* amorphous GaZnO_x (Ga/Zn = 1/5), O atom (bonded to 1 Ga and 3 Zn; 2.49 Å from the defect) (the lower in coupling of 2 such) at an O vacancy holding one H (charge +1; as H on metal; the missing O was bonded to 5 Zn; nearest metals Zn at 1.9 Å, Zn at 2.3 Å, Zn at 2.3 Å, Zn at 2.4 Å and Zn at 2.7 Å): HSE06 on r2SCAN geometries (remark: such values missed their lab check; a learned potential made the glass) C_Q (e²qQ/h) of ¹⁷O -3.76 MHz
* Ge(111) with a single hydrogen atom chemisorbed on each first-layer germanium atom, etch step (*Ge)GeHF2 + HCl(g) → *GeH + GeHClF2(g) (HCl breaking the last Ge-Ge back bond), 1.25 nm² slab model: rev-vdW-DF2//r2SCAN+rVV10 (remark: not checked against measurements) adsorption energy of the pre-reaction complex (negative if exothermic) -0.26 eV, reaction energy from separated reactants to separated products 0.07 eV, ΔE (separated reactants → adsorbed products) -0.12 eV, desorption energy of the gas-phase product 0.18 eV
* bulk NiF2 (P42/mnm), etch reaction NiF2(s) + 2 PMe3(g) → NiF2(PMe3)2(g): ωB97M-V//r2SCAN+rVV10 (remark: only r2SCAN+rVV10 has a lab check's verdict) net reaction energy per atom removed 0.84 eV
* reaction Ti(CH3)Cl3* → Ti(CH2)Cl3* + H* on Al-terminated γ-TiAl(110) precovered with 8.8 CH3 per nm², lateral cell area: 1.37 nm²: harmonic transition-state theory on rev-vdW-DF2 (remark: this method missed its lab check on clean surfaces' barriers; the layer has a lower arrangement that the search missed; the surface itself rearranges; the search may have missed a lower arrangement of the layer; may include a further rebuilding of the surface; the layer is metastable; any barrier to entering the layer is left out; only an estimate, as no saddle converged; may be too fast, as any rise to the separated fragments isn't counted) log10(reaction probability per collision from the gas) at 300 °C, site blocking by the layer ignored -7.2
* oxygen interstitial near the heterointerface of an amorphous HfO2 film on amorphous InGaZn4O7, on the a-InGaZn4O7 side, 1.0 Å from interface 2, bonds: 2 O at charge +2, 2 Hf and 1 Zn at charge -2: HISS (remark: one site in one model; includes a wider rearrangement of the stack; the defect moves or rebonds away from this site; not converged with the cell's size; its depth differs with its charge; the same calculation in HSE06 missed its lab check) effective U for charge state -1 -1.36 eV
* fluorinated monoclinic HfO2(-111), with 18.3 F per nm², reaction Hf(NH2)2* + 2 F* → Hf vacancy + HfF2(NH2)2(g) at a top Hf atom (originally bonded to 6 F; already out on the surface, 6.3 Å from its lattice site), in a rebuilt form of the surface, 1.31 nm² cell: ωB97M-V//r2SCAN+rVV10 (remark: not checked against measurements; the surface has many rebuilt forms, and lower ones may exist; the surface is metastable, as it has a lower form) energy required for desorption of the etch product 3.33 eV
* rhombohedral GaInO4Zn (R3m, rhombohedral), B on the In site, ordered supercell, q = +3, 1 unpaired electron, off-site B, no phonon–carrier scattering, 1×10²⁰ cm⁻³: HSE06 (partly with r2SCAN force constants) + T-matrix and Boltzmann transport (remark: the same calculation in r2SCAN missed its lab check on dopants that give free carriers; leaves out scattering by the defect's spin or reorientation; the real, disordered material conducts heat much less well) average defect scattering rate of 0.5 THz phonons from mass contrast alone 0.012 ns⁻¹, average defect scattering rate of 1 THz phonons from mass contrast alone 0.18 ns⁻¹, average defect scattering rate of 1.5 THz phonons from mass contrast alone 0.87 ns⁻¹, average defect scattering rate of 2 THz phonons from mass contrast alone 1.8 ns⁻¹, average defect scattering rate of 3 THz phonons from mass contrast alone 12 ns⁻¹, average defect scattering rate of 4 THz phonons from mass contrast alone 29 ns⁻¹
* the gas-phase dissociative ionization e⁻ + RuCp2 → RuCp⁺ + Cp + 2 e⁻: CCSD(T)//ωB97X-D3(BJ) (remark: not checked against measurements) thermochemical onset at 0 K 11.92 eV
* amorphous InGaO_x (In/Ga = 3/1), O atom (bonded to 2 In and 2 Ga; 3.46 Å from the defect) at interstitial H (charge -1; as a hydroxyl; nearest metals Ga at 2.7 Å, Ga at 2.7 Å, In at 2.8 Å, In at 2.8 Å and Ga at 3.2 Å): r2SCAN meta-GGA (remark: such values missed their lab check; a learned potential made the glass; metals trap two of the electrons, and in HSE06 such forms are almost never as stable as charge +1; includes a lasting rearrangement of the glass) C_Q (e²qQ/h) of ¹⁷O -3.05 MHz, asymmetry ηQ of the quadrupole coupling tensor 0.67
* surface reaction Ni(CH3)Cl* + H* ⟶ NiCl* + CH4* on the Ni(111) slab: harmonic transition-state theory on RPBE//rev-vdW-DF2 (remark: the saddle is only one stage's, and another may be higher; DFT didn't follow the whole path) common logarithm of the rate constant of the forward reaction in s⁻¹ per site, at 200 °C and unit coverages 9.4, common logarithm of the rate constant of the forward reaction in s⁻¹ per site, at 300 °C and unit coverages 10.2, common logarithm of the rate constant of the forward reaction in s⁻¹ per site, at 400 °C and unit coverages 10.7, 300 °C reverse rate constant per site at unit coverages, log10(k/s⁻¹) 6.7
* HfO2 (Pca21), Sr on Hf's site, charge -1, spin 1/2, about C1 symmetry, nucleus: Hf with 7 O at 2.04 to 2.25 Å, 3.11 Å from the atom with the most spin: r2SCAN on HSE06 geometries (remark: this charge is never the stable one; the electron may be partly the host's own; the isotropic part lacks core polarization) ¹⁷⁷Hf Fermi contact hyperfine interaction -6.51 MHz, ¹⁷⁷Hf anisotropic hyperfine parameter b (A∥ = a + 2b) -0.29 MHz
* first intermediate in the aqueous cleavage of the Si-N bond of Si(NH2)(OH)2-NHSiH3 (a cluster model of silicon nitride) by HF2⁻ with NH4⁺, 3 further explicit waters, etchant at 1 mol/L, its parts already together, associative path; at this point: adduct: B3LYP-D4/C-PCM Si–N distance to the leaving group 1.731 Å, Si–F distance to the incoming group 1.720 Å, ∠(new bond, bond to LG) 90 °
* unsupported 6-cation-layer ZrO2 (-111) slab cleaved from the monoclinic P21/c phase, clean surfaces, 2 Nd substituting for Zr and 1 O vacancy per 44 Å² cell, dopants in the subsurface (second) cation layer: PBEsol on r2SCAN+rVV10 geometries (remark: not checked against measurements; includes a move of the O vacancy to the surface) Nd doping energy relative to hexagonal Nd2O3 as reactant and monoclinic ZrO2 as product 0.253 eV per Nd, doping-induced change in the vacuum level difference (dopant-side surface minus opposite surface) -0.18 eV
* α-cristobalite SiO2(101) with 2.4 trimethylsilyl-capped oxygen atoms and 2.4 OH groups per nm², band of the Si-O stretch of O bonded to Hf and Si (mixed with the Hf-O stretch of O bonded to Hf and Si; one mode per cell) at the reacting site after the step O-H* + HfCl4 → O-HfCl3* + HCl, A_cell = 1.6 nm²: r2SCAN+rVV10 (remark: such values missed their lab check in r2SCAN+rVV10; one of several forms of this termination; the product may have lower forms) wave number (harmonic) 977 cm⁻¹, harmonic wavenumber ν̃ of the deuterated analogue (D instead of H) 979 cm⁻¹
* gas-phase dissociative electron attachment e⁻ + Fe(C6H6)(C4H6) → Fe(C6H6)⁻ + 1,3-C4H6, ligand: butadiene: PBE0-D3(BJ)//ωB97X-D3(BJ) (remark: not checked against measurements; the double hybrid and the other functionals disagree; a ground state's spin is unsure) thermochemical onset at 0 K 1.62 eV
* RhCl(CO)2* ⟶ RhCl(CO)* + CO* on Al/Rh-terminated RhAl(110) with a C2H5 areal density of 4.0 per nm², lateral cell area: 1.01 nm²: rev-vdW-DF2 dTS(Rh-C), breaking bond 2.69 Å, imaginary frequency of the transition state (magnitude, rigid slab) 73 cm⁻¹, q_ads(TS), net Bader charge -1.17 e, zero-point energy contribution to the forward activation barrier -0.01 eV